r²SCAN run on V3Cr3Ge2 (space group R32, rhombohedral) finished: D(E) averaged from about 0.2 eV below to about 0.2 eV above EF = 0.467 states/eV per atom, arithmetic mean of the Voigt and Reuss shear moduli = 131.4 GPa, E_VRH = 330.2 GPa, single-crystal elastic constant C11 = 396.5 GPa, single-crystal elastic constant C12 = 136.3 GPa, single-crystal elastic constant C13 = 146.5 GPa
r²SCAN run on Zr4TiZn (space group P4/mmm, tetragonal) finished: D(E) averaged from about 0.2 eV below to about 0.2 eV above EF = 1.230 states/eV per atom
HSEsol run on MoPt3 (space group Pmmm, orthorhombic) finished: D(E) averaged from about 0.2 eV below to about 0.2 eV above EF = 0.530 states/eV per atom, average band velocity magnitude at EF = 7.051 10⁵ m/s
optB88-vdW run on (010)-oriented ordered Zr0.5Ti0.5N surface (space group C2/m, monoclinic), 6.2-Å-thick slab finished: D(E) averaged from about 0.2 eV below to about 0.2 eV above EF = 0.530 states/eV per atom
BLYP run on RuRhNi2 (space group I-4m2, tetragonal) finished: D(E) averaged from about 0.2 eV below to about 0.2 eV above EF = 1.092 states/eV per atom, average band velocity magnitude at EF = 3.381 10⁵ m/s
HSEsol run on (10-10)-oriented MgPdGa surface (space group P-62m, hexagonal), 21.3-Å-thick slab finished: D(E) averaged from about 0.2 eV below to about 0.2 eV above EF = 0.280 states/eV per atom
SOGGA run on Ta7Mo (space group R-3m, rhombohedral) finished: D(E) averaged from about 0.2 eV below to about 0.2 eV above EF = 1.129 states/eV per atom
HSE run on CoCu4Al5 (space group C2/m), (010) surface, 4.0 Å film finished: D(E) averaged from about 0.2 eV below to about 0.2 eV above EF = 0.315 states/eV per atom, degree of spin polarisation around EF = 1.99 %, maximum local spin moment = 1.785 μB
optB88-vdW run on (100)-oriented SrMg2AuGa surface (space group I4mm, tetragonal), 4.4-Å-thick slab finished: D(E) averaged from about 0.2 eV below to about 0.2 eV above EF = 0.645 states/eV per atom
rVV10 run on GdTe3 (space group Cmcm), sheet, 2 layers (remark: doubtful) finished: D(E) averaged from about 0.2 eV below to about 0.2 eV above EF = 0.333 states/eV per atom, degree of spin polarisation around EF = -1.83 %
optB86b-vdW run on (110)-oriented Sn4BiTe5 surface (space group I4/m, tetragonal), 21.1-Å-thick slab (remark: doubtful) finished: D(E) averaged from about 0.2 eV below to about 0.2 eV above EF = 0.464 states/eV per atom
GGA-PBEsol run on (010)-oriented La2ZnSi surface (space group P2_1/m, monoclinic), 4.1-Å-thick slab finished: D(E) averaged from about 0.2 eV below to about 0.2 eV above EF = 1.178 states/eV per atom
GGA-PBEsol run on Ag3SeF2 (space group Immm), (010) surface, 5.2 Å film finished: D(E) averaged from about 0.2 eV below to about 0.2 eV above EF = 0.250 states/eV per atom
GGA-PBEsol run on (001)-oriented Au4Cu2Zn3 surface (space group C2/m, monoclinic), 5.9-Å-thick slab (remark: doubtful: the k-mesh, or the interpolation on it, may be too coarse) finished: D(E) averaged from about 0.2 eV below to about 0.2 eV above EF = 0.316 states/eV per atom
HSE run on Ru4RhAl5, (110)-cut slab, approximately 9 Å thick, {310} in cubic notation finished: D(E) averaged from about 0.2 eV below to about 0.2 eV above EF = 0.477 states/eV per atom
GGA-PBEsol run on (100)-oriented Ti2Ga5 surface (space group P4/mbm, tetragonal), 18.1-Å-thick slab finished: D(E) averaged from about 0.2 eV below to about 0.2 eV above EF = 0.749 states/eV per atom
SOGGA run on Ca3RhIn3Ge2 (space group P-62m) finished: D(E) averaged from about 0.2 eV below to about 0.2 eV above EF = 0.615 states/eV per atom
optB86b-vdW run on (11-20)-oriented Ti surface (space group R-3m, rhombohedral), 7.2-Å-thick slab finished: D(E) averaged from about 0.2 eV below to about 0.2 eV above EF = 1.514 states/eV per atom
r²SCAN run on Sc2N, (001) film, about 7 Å thick, with Ga for the outermost Sc finished: D(E) averaged from about 0.2 eV below to about 0.2 eV above EF = 0.287 states/eV per atom
r²SCAN+SOC run on (100)-oriented Ba2Sc2Sb2P surface (space group I4/mmm, tetragonal), 4.9-Å-thick slab finished: D(E) averaged from about 0.2 eV below to about 0.2 eV above EF = 1.048 states/eV per atom
HSEsol run on Rh2Ge, (100) film, about 11 Å thick, with Au for the outermost Rh finished: D(E) averaged from about 0.2 eV below to about 0.2 eV above EF = 0.446 states/eV per atom
HSE run on IrPt3 (space group Pm-3m, cubic) finished: D(E) averaged from about 0.2 eV below to about 0.2 eV above EF = 0.989 states/eV per atom, average band velocity magnitude at EF = 4.970 10⁵ m/s
r²SCAN run on BaMgAu2Ga (space group I-4m2), (100) surface, 4.4 Å film (remark: doubtful) finished: D(E) averaged from about 0.2 eV below to about 0.2 eV above EF = 0.462 states/eV per atom
r²SCAN run on (11-20)-oriented LaNiCu2 surface (space group R3m, rhombohedral), 8.2-Å-thick slab finished: D(E) averaged from about 0.2 eV below to about 0.2 eV above EF = 0.611 states/eV per atom
optB86b-vdW run on (010)-oriented NiCu2Al2 surface (space group Cm, monoclinic), 7.1-Å-thick slab (remark: doubtful) finished: D(E) averaged from about 0.2 eV below to about 0.2 eV above EF = 0.337 states/eV per atom
HISS+SOC run on LaPtAuSi2 (space group P4/nmm, tetragonal) finished: D(E) averaged from about 0.2 eV below to about 0.2 eV above EF = 0.242 states/eV per atom
HSE run on MgMnAu2 (space group P4/mmm), (110) surface, 6.8 Å film finished: D(E) averaged from about 0.2 eV below to about 0.2 eV above EF = 0.314 states/eV per atom, maximum local spin moment = 4.546 μB
LDA run on ScCoGe, (10-10)-cut slab, thickness: approx. 11 Å, indexing: ordered cell, substitution: Hf for outermost Sc finished: D(E) averaged from about 0.2 eV below to about 0.2 eV above EF = 0.793 states/eV per atom
vdW-DF3-opt1 run on Ta4MoCr (space group P4/mmm), (110) surface, 11.2 Å film finished: D(E) averaged from about 0.2 eV below to about 0.2 eV above EF = 0.956 states/eV per atom
HSE run on CoNiGe, (10-10)-cut slab, thickness: approx. 11 Å, indexing: ordered cell, substitution: Pt for outermost Co finished: D(E) averaged from about 0.2 eV below to about 0.2 eV above EF = 0.255 states/eV per atom, degree of spin polarisation around EF = -20.30 %, maximum local spin moment = 1.709 μB
BEEF-vdW run on (110)-oriented VRuIrGa surface (space group F-43m, cubic), 6.4-Å-thick slab finished: D(E) averaged from about 0.2 eV below to about 0.2 eV above EF = 0.628 states/eV per atom, maximum local spin moment = 0.000 μB
HSE run on AgCu6 (space group Immm), (100) surface, 6.6 Å film (remark: doubtful) finished: D(E) averaged from about 0.2 eV below to about 0.2 eV above EF = 0.204 states/eV per atom